DFT results

r2SCAN+rVV10 predicts that polar orthorhombic (Pca21) HfO2 with Ba on 3.12% of the cation sites and compensating vacancies on 1.56% of the O sites ((001) film at +3% biaxial strain, one quasi-random Hf31BaO63 cell) has an effective coordination number (ECN) of Ba of 7.0, an average bond length lav of Ba of 2.623 Å, an effective coordination number (ECN) of Hf of 6.3, an average bond length lav of Hf of 2.135 Å, an effective coordination number (ECN) of O of 3.2 and an average bond length lav of O of 2.137 Å.
r2SCAN+rVV10 gives Ba-substituted Pbca ZrO2 (antipolar orthorhombic), Ba/(all cations) = 3.12%, compensating O vacancy site fraction = 1.56% (clamped to the polar phase's (001) plane at -1% biaxial strain, in its own lowest orientation, one quasi-random Zr31BaO63 cell) an effective coordination number (ECN) of Ba of 7.1, an average bond length lav of Ba of 2.610 Å, an effective coordination number (ECN) of Zr of 6.7, an average bond length lav of Zr of 2.140 Å, an effective coordination number (ECN) of O of 3.3 and an average bond length lav of O of 2.139 Å.